| crystal | symmetry | case | theory | result | lab value |
|---|---|---|---|---|---|
| Li2CuTaSe4 | P-42m | - | DFT (r2SCAN) | average volume per atom 27.7 A^3/atom | - |
| Nd7Mn9O28 | Pm | (001) surface | DFT (r2SCAN) | surface energy σ 1.22 J m-2 | - |
| Rb3CuO2 | P41212 | - | r²SCAN+U | elastic shear modulus 11 GPa; elastic modulus 28 GPa | - |
| Hg2PoSe | P2/m | (001) surface | r²SCAN+rVV10 | work function φ 4.53 eV | - |
| Ti3MnNi12H4 | P4/mmm | - | DFT (r2SCAN) | bulk modulus 203 GPa | - |
| CdInGaGeN4 | P1 | - | DFT (r2SCAN) | elastic shear modulus 75 GPa; elastic modulus 195 GPa | - |
| 6H-GaN | - | - | DFT (r2SCAN) | elastic shear modulus 113 GPa; elastic modulus 285 GPa | GaN (hexagonal, P63mc): shear modulus = 121 GPa (Voigt average of measured single-crystal stiffnesses), Young's modulus = 305 GPa (Voigt average of measured single-crystal stiffnesses) |
| TaMoN | P4/nmm | - | r²SCAN, from the Fermi surface | mean intraband plasma frequency 5.54 eV | - |